First-principles data

- S on C's site near the interface of SiO2 on the polar faces of 4H-SiC, 1.2 Å into the 4H-SiC from interface 1, the Si face, (0001), of 4H-SiC against SiO2, at a site bonded to 4 Si: HSE (remark: one site in one model; a metastable level; this method missed its lab check) thermodynamic transition level ε(+1/0) relative to the valence band maximum of amorphous SiO₂ 4.72 eV, trap depth below the conduction band of amorphous SiO₂, +1/0 transition 2.75 eV
- zinc blende AlN with Dy on 25% of the cation sites, stress-free, one quasi-random Al36Dy12N48 cell: GGA-PBEsol (remark: not checked against measurements) a lattice parameter 4.585 Å